Calculated properties

CdLiPO4 (No. 33) by r2SCAN meta-GGA (remark: signs depend on the cell's orientation) -> second-harmonic coefficient (d32) 0.09 pm/V, second-harmonic coefficient (d33) -0.08 pm/V, second-harmonic coefficient (d31) 0.01 pm/V
Mg4P6N12Te (No. 217) by r2SCAN meta-GGA (remark: signs depend on the cell's orientation) -> second-harmonic coefficient (d14) 2.83 pm/V
MgGaAlTe2Se2 (P1) by r2SCAN meta-GGA (remark: signs depend on the cell's orientation) -> second-harmonic coefficient (d14) 33.7 pm/V, second-harmonic coefficient (d23) 12.9 pm/V, second-harmonic coefficient (d22) 11.3 pm/V, second-harmonic coefficient (d32) -8.19 pm/V, second-harmonic coefficient (d12) -4.56 pm/V, second-harmonic coefficient (d33) -4.39 pm/V
Bi3TeO9B (No. 173) by r2SCAN meta-GGA (remark: signs depend on the cell's orientation) -> second-harmonic coefficient (d33) -6.91 pm/V, second-harmonic coefficient (d31) -1.57 pm/V